Calculated properties

| Formula | Space group | System | Functional | Remark | Result |
|---|---|---|---|---|---|
| 4H-SiC | - | nearest-neighbor O_C–C_Si pair, 4H polytype, charge +1, spin 1/2, on the hexagonal site of C and the quasi-cubic site of Si, about Cs symmetry, nucleus: Si with 4 C at 1.88 to 1.91 Å, 2.68 Å from the atom with the most spin | DD-PBE0 on HSE06 geometries | the isotropic part lacks core polarization | Fermi-contact hyperfine coupling a for silicon-29 -55.8 MHz; anisotropic HF interaction constant b for ²⁹Si (defined by A∥ = a + 2b) -4.03 MHz |
| reaction Ir(acac)(CO)2* + O* → Ir(CO)2* + CH3C(O)2CHC(CH3)O* on Ir(100) | - | acac: acetylacetonate | optB88-vdW//rev-vdW-DF2 | the same calculation in rev-vdW-DF2 missed its lab check; only an estimate, as no saddle converged | energy barrier measured from the isolated adsorbed reactants 0.91 eV |
| bare GaAs (110) substrate | - | surface Ga atom (bonded to 3 As, and to N of the adsorbate; 0.2 Å below the adsorbate-free surface's top heavy atom; one of 2 alike) beside intact adsorbed Zr(NMe2)4, adsorbate coverage of 0.74 per nm² | r2SCAN on r2SCAN+rVV10 geometries | - | ground-state QTAIM charge of Ga 0.85 e; Q_Bader of Ga (final state, incl. core-hole charge) 0.82 e |
| one Ti atom on free-standing monolayer 1H-MoS2 with one S vacancy in the top face, under 2% biaxial tensile strain | - | as adsorbed, bottom-side approach | r2SCAN+rVV10 | - | Bader charge of Ti 1.40 e; Hirshfeld magnetic moment of Ti 1.33 Bohr magnetons; spin moment of the whole cell (N↑ − N↓) 4 Bohr magnetons; distance of closest approach between Ti and S atoms 2.25 angstrom; distance of closest approach between Ti and Mo atoms 3.13 angstrom |
| monolayer MoS2 | - | one impact of a neutral 25 eV Ne atom, normal incidence, aimed 0.1 Å from the highest Mo atom, path passing 1.77 Å from one top S and 1.80 Å from another, slab at 0 K, depth below the host's highest atom (negative above) | r2SCAN molecular dynamics | one trajectory, not a mean | slab KE at t = 0.8 fs 0.00 eV; slab KE at t = 5 fs 0.00 eV; slab KE at t = 9.3 fs 0.01 eV; slab KE at t = 13.8 fs 0.19 eV; slab KE at t = 19.2 fs 1.65 eV; slab KE at t = 24.5 fs 6.04 eV |
| bare α-quartz SiO2(0001) closed by siloxane bridges | - | etch step (*O)2SiF2 + HF(g) + NH3(g) → (*O)SiF3 + *OH + NH3(g) (HF breaking the Si-O back bond, with NH3 as the proton's relay; once the site has reacted with 2 HF), computational cell spanning 1.44 nm² in the surface plane | HSE06-D3(BJ)//r2SCAN+rVV10 with a CCSD(T) cluster correction | r2SCAN+rVV10 missed its lab check on barriers; a barrierless path may exist; a higher saddle may lie on the way; the saddle covers only a later part of the step | activation barrier with respect to the path's initial configuration 0.34 eV; relative TS energy (separated reactants = 0) -0.82 eV |
| electron ionization of gaseous ZrF4(OH2) with neutral loss of ZrF4 to leave H2O⁺ and 2 free electrons | - | - | CCSD(T)//ωB97X-D3(BJ) | not checked against measurements | thermochemical reaction threshold ΔE(0 K) 13.25 eV |
| the gas-phase dissociation AsCl2(hmds) → AsCl2 + hmds | - | hmds: bis(trimethylsilyl)amido | B2GP-PLYP-D3(BJ)//ωB97X-D3(BJ) | not checked against measurements | D_0 3.34 eV |
| amorphous In-Ga-Zn oxide (In:Ga:Zn = 3:1:1) | - | Zn atom (bonded to 5 O; to 4 O without the defect; 3.76 Å from the defect) at an O vacancy holding one H (charge -1; as H on metal; the missing O was bonded to 2 In and 2 Zn; nearest metals Zn at 1.8 Å, Zn at 1.9 Å, In at 2.1 Å, In at 2.6 Å and Zn at 3.7 Å) | r²SCAN | not checked against measurements; a learned potential made the glass; it may ionize in a larger cell; metals trap two of the electrons, and in HSE06 such forms are almost never as stable as charge +1; without the cell's charged background, about 0.2 eV higher per unit of positive charge; with the core hole its sign may differ | Zn 1s XPS binding energy shift (initial-state approximation) referenced to the mean of all Zn sites in the defect-free film -0.21 eV; Zn 1s binding energy shift in the initial-state approximation, relative to the same atom without the defect 0.11 eV |
| amorphous phase of In-Ga-Zn-O with 2:3:1 cation stoichiometry | - | O atom (neighbours Ga at 1.83 Å (which has 4 O), Ga at 1.87 Å (4 O), In at 2.20 Å (6 O); 3.54 Å from the defect) at interstitial H (charge -1; as H on metal; nearest metals Zn at 1.6 Å, Zn at 1.8 Å, In at 2.6 Å, Ga at 3.1 Å and Ga at 3.4 Å) | r2SCAN ΔSCF | not checked against measurements; a learned potential made the glass; usually not the lowest form at this charge; includes a lasting rearrangement of the glass; without the cell's charged background, about 0.2 eV higher per unit of positive charge | oxygen 1s core-level binding energy minus its mean value in the film without defects 0.38 eV |
| SiH3 adsorbed on a Co/Si-terminated CoSi(100) slab already carrying 0.6 iPr-dad per nm² | - | 1.56 nm² cell, iPr-dad: 1,4-diisopropyl-1,4-diazabutadiene | rev-vdW-DF2 | this method missed its lab check on clean surfaces; the clean surface's cell may differ in width | adsorption energy relative to that on the clean surface (positive = destabilized) -0.18 eV |
| a-InZnO (In:Zn = 1:2) | - | O atom (bonded to 2 In and 2 Zn at 1.95 to 2.25 Å), no defects, quench #3 | r²SCAN | such values missed their lab check; a learned potential made the glass | ¹⁷O QCC (C_Q) -1.70 MHz; EFG asymmetry parameter η 0.82 |
| Nb | Im-3m | vacancy-assisted diffusion of substitutional ruthenium on niobium sites, path: the lowest for long-range travel | PBEsol | this method makes the host too soft in shear; a loosely converged saddle; an unconfirmed saddle; this method missed its lab check | strain derivative of the migration barrier for biaxial strain in the (110) plane (tensile positive), minimum over orientations -44 meV/%; maximum ∂E_m/∂ε_biax over orientations, (110) plane, tensile strain positive 34 meV/%; strain coefficient of the migration energy under uniaxial tension along [100] -3 meV/% |
| monoclinic ZrO2 | P21/c | Pt on Zr's site, charge -1, spin 1/2, about C1 symmetry, nucleus: Pt with 6 O at 1.98 to 2.29 Å, part of the defect and with the most spin | HSE06 | transition-metal guests' couplings missed their lab check; this charge is never the stable one; much of the isotropic part may be the PAW potential's error; the orbital term is left out, and may be large | ¹⁹⁵Pt isotropic hyperfine constant 332 MHz |
| a-InZnO (In:Zn = 1:5) | - | O atom (bonded to 4 Zn; 3.55 Å from the defect) at interstitial H (charge +1; as a hydroxyl; nearest metals Zn at 2.2 Å, Zn at 2.4 Å, Zn at 2.5 Å, Zn at 2.6 Å and Zn at 3.0 Å) | r²SCAN | not checked against measurements; a learned potential made the glass; includes a lasting rearrangement of the glass; without the cell's charged background, about 0.2 eV higher per unit of positive charge; with the core hole its sign may differ | O 1s XPS binding energy shift (initial-state approximation) referenced to the mean of all O sites in the defect-free film 0.62 eV; O 1s binding energy shift in the initial-state approximation, relative to the same atom without the defect 0.53 eV |
| ZrC | Fm-3m | Zn_i center | optB86b-vdW on r2SCAN geometries | not checked against measurements | solution energy of Zn relative to bulk Zn 5.75 eV |
| Os | P63/mmc | free-standing (0001) slab, 1.08 nm thick,, 5-atomic-layer slab, ordered Cl adsorption on the top side at a coverage of 7.7 × 10¹⁴ atoms/cm², conduction along [11-20] at 300 K | r²SCAN | not checked against measurements; the adsorbed atoms are so close that they probably repel and overlap | ballistic-limit G/W 15.3 G₀/nm; ballistic conductance normalised to cross-sectional area 1.09 ×10¹⁵ S/m²; area-normalized ballistic conductance relative to bulk 0.932; electrical conductivity normalized to the bulk value for the same constant relaxation time 0.648; G_bal/G_bal,clean along the same crystal direction 0.696 |
| an O vacancy holding two H in amorphous InGaZnO4 (cooled at 3 K/ps) | - | mean over sites | DD-PBE0 + transition-state theory with r2SCAN prefactors | a learned potential made the glass; not checked against measurements; in r2SCAN it would probably ionise first at some sites | log10(k/s⁻¹) of the lowest-barrier metal-to-metal H hop at 100 °C, q = 0 3.5 |
| rutile cell of 16 TiO2 formula units in which 2 In and 1 W occupy Ti sites | - | most stable configuration found, cell and ions fully relaxed, P1 symmetry, ideal rutile axes (a ≤ b) | r2SCAN+rVV10 | not checked against measurements; the rutile cell can't hold a distortion that may lower it | cell length a 4.628 angstrom; b-axis length 4.643 angstrom; lattice constant c 3.000 angstrom; volume per formula unit 32.22 Å³; largest cell-angle deviation Δθ_max from 90° 0.7 degrees |
| bare Si0.5Ge0.5(100), with buckled dimers (p(2×2)) | - | surface Si atom (bonded to 3 Ge, and to Br of the adsorbate; 0.5 Å below the adsorbate-free surface's top heavy atom) beside reacted HBr (split into Br (on Si) and H (on Ge)), coverage 0.82 per nm² | PBEsol ΔSCF on r2SCAN+rVV10 geometries | its lab check passed, but had no case like this; one random arrangement of the alloy; other products may be lower | BE(Si 2p3/2) relative to E_vac of the surface prior to adsorption (single-line experimental calibration) 104.94 eV; Si 2p3/2 binding energy shift relative to the substrate peak 0.65 eV |
| diamond cubic Si | Fd-3m | Ag on Si's site next to interstitial H, in its lowest form at each charge | DD-r2SCAN | - | Ω_rel for q = +1 with E_F at the valence-band maximum 9.3 Å³; relaxation volume ΔV_rel of the +1 charge state, Fermi energy at the conduction band edge 6.6 Å³; minimum dE_f/dε over defect orientations for biaxial tensile strain in the (001) plane, q = +1, E_F at the VBM -185 meV/%; maximum dE_f/dε over defect orientations for biaxial tensile strain in the (001) plane, q = +1, E_F at the VBM 7 meV/%; rate of change of the formation energy with uniaxial-stress tensile strain along [110], q = +1, Fermi energy at the valence band edge, lowest value over orientations -136 meV/%; formation energy change per unit tensile strain under [110] uniaxial stress, highest value over orientations, q = +1, E_F at the valence band maximum 46 meV/% |
| GaP | F-43m | Ga vacancy at the Ga core of the Lomer edge dislocation, Burgers vector 1/2⟨110⟩, line along ⟨110⟩, glide plane (001), core structure: 5/7 ring, one defect per 15.4 Å of line | dielectric-dependent r2SCAN hybrid on r2SCAN geometries | the same calculation in r2SCAN missed its lab check in Si; may be much too strong, as the cell's other dislocations add to the shear; includes the potential of a charged line, which depends on the cell; the crystal between the cell's cores is strongly sheared; a neighbour fills the vacancy at the core or in the bulk | defect–dislocation interaction energy at E_F = E_g/2 above the VBM, attraction counted as positive, charge +1 at the core and -2 in bulk 2.44 eV |
| isolated Pd adatom at a close-packed step edge of Pt(100) | - | - | transition-state theory on r2SCAN+rVV10 | this method missed its lab check on barriers; the program warned about an electronic state | rate constant k(25 °C) per path for terrace hops 0.011 s⁻¹; rate constant k(100 °C) per path for terrace hops 8.9 s⁻¹; rate constant k(250 °C) per path for terrace hops 17000 s⁻¹; rate constant k(400 °C) per path for terrace hops 1.2e+06 s⁻¹ |
| VSi2 | P6222 | C40 structure, in tension along [2-1-10], other stresses relaxed | r²SCAN | run without spin, though a magnetic state lies lower at the highest stress | stored elastic energy at 1% elongation 1.5 meV per atom; stored elastic energy at 2.5% elongation 8.7 meV per atom; stored elastic energy at 5% elongation 32.5 meV per atom; stored elastic energy at 7.5% elongation 68.2 meV per atom; stored elastic energy at 10% elongation 113.2 meV per atom; stored elastic energy at 12.5% elongation 164.7 meV per atom |
| MoC | P-6m2 | Os migration by the vacancy mechanism, on C's site, paired with a vacancy of C | r²SCAN | - | Bader charge on Os at the saddle point -0.77 e; μ(Os) at the transition state 0 Bohr magnetons; relaxation volume at the saddle point 16.7 Å³; closest Os-Mo contact in the saddle-point configuration 2.28 angstrom; closest Os-C contact in the saddle-point configuration 2.51 angstrom |
| gas-phase abstraction Rh(MeCp)(chd) + NH2 → Rh(cyclo[C(CH2)CHCHCHCH])(chd) + NH3 | - | chd: 1,3-cyclohexadiene | transition-state theory with Eckart tunneling on PBE0-D3(BJ)//ωB97X-D3(BJ) | not checked against measurements | log10 k_HPL at 100 °C (k in cm³/molecule/s) -14.6; log10 k_HPL at 200 °C (k in cm³/molecule/s) -14.5; log10 k_HPL at 300 °C (k in cm³/molecule/s) -14.3; log10 k_HPL at 400 °C (k in cm³/molecule/s) -14.2 |
| β-Ga2O3 (C2/m) with V on 1.67% of the Ga sites (6.3×10²⁰ cm⁻³) | - | periodic array of neutral dopants, site beside 6 O, at the undoped r2SCAN lattice, no spin-orbit coupling | TASK on r2SCAN geometries | not checked against measurements | total magnetization per dopant atom 2 Bohr magnetons; local spin moment m_V 1.98 Bohr magnetons; spin moment on the atoms adjacent to V -0.16 Bohr magnetons |
| otherwise clean AlN(10-10) | - | reaction H2O(g) + Cl* → OH* + HCl(g) (exchange with a surface group; the molecule's H atom bonds to the surface group's Cl atom, and the rest of the molecule stays on the surface) at a surface Al atom, a neighbouring N bears H, 1.23 nm² cell | rev-vdW-DF2//r2SCAN+rVV10 | not checked against measurements; a barrierless path may exist; the saddle may be that of another motion | E_a from the adsorbed state 0.24 eV; saddle-point energy relative to the separated reactants 0.24 eV; barrier for the back reaction of the adsorbed products 0.37 eV; overall reaction barrier, maximum energy rise from any state to a subsequent state, including product desorption 0.72 eV |
| Ti-terminated TiN(111) surface, free of adsorbates | - | etch step CHF3(g) → CHF2 (on 3 Ti) + F (on 3 Ti) (CHF3 breaking its C-F bond), simulation cell with a 0.93 nm² cross-section parallel to the surface | r2SCAN+rVV10 | not checked against measurements; its electronic state is in doubt; r2SCAN+rVV10's magnetism here may be an artefact | activation energy of the reverse reaction 3.93 eV |
| pristine Co(0001) | - | Cl atom (bonded to Ta, and to Co of the surface; one of 2 alike) of intact adsorbed TaCl5, adsorbate coverage of 1.19 per nm² | PBEsol ΔSCF on r2SCAN+rVV10 geometries | not checked against measurements | ΔE_B(Cl 2p3/2) + Φ(adsorbate-free surface), relative to the average over 5 Cl bonded to Ta in gaseous TaCl5 -2.03 eV |
| ScAl | Pm-3m | suspended 0.58 nm diameter [111]-oriented nanowire, modeled as a periodic Al4Sc4 cell of 8 atoms | PBEsol on rescaled r2SCAN geometries | not checked against measurements; partly reconstructed from the ideal cut | E − E_bulk per atom at 0 K 1.292 eV per atom; excess energy per unit nominal surface area at 0 K 1.58 J/m^2 |
| amorphous phase of In-Ga-Zn-O with 3:2:1 cation stoichiometry | - | Ga atom (bonded to 4 O; 2.70 Å from the defect) at interstitial H (charge -1; as a hydroxyl; nearest metals Ga at 2.3 Å, Ga at 2.6 Å, Zn at 2.6 Å, Ga at 2.7 Å and In at 2.9 Å) | r²SCAN | such values missed their lab check; a learned potential made the glass; it may ionize in a larger cell; metals trap two of the electrons, and in HSE06 such forms are almost never as stable as charge +1 | ⁷¹Ga QCC (C_Q) 13.9 MHz; EFG asymmetry parameter η 0.33 |